Crystal; Case; Functional; Remark; ΔBE (Si 2p, same atom, with defect minus without) [eV]
Si(001)–SiO2 interface model 3; "Si atom (bonded to 2 O at 1.65 to 1.66 Å and 2 Si at 2.31 to 2.35 Å; 0.7 Å from the defect's centre; 0.9 Å into the Si from the interface) at a regular Si-Si bond with added F (charge -1; 0.4 Å into the Si from the interface) in a stack"; r2SCAN ΔSCF on HSE06 geometries; "atoms' shifts narrowly missed their lab check; one small model of the interface; the passivant doesn't stay bonded at the defect; the named bond stays whole, and another breaks; the frozen core made Si's shifts 12% too large in test molecules"; -0.34